CdBe4Te5 [I-4m2] by DFT-r2SCAN → refractive index for light polarized perpendicular to the c axis 2.651, index of refraction for c-polarized light 2.694
Li2SrGeS4 [I-42m] by DFT-r2SCAN → refractive index for light polarized perpendicular to the c axis 2.134, index of refraction for c-polarized light 2.124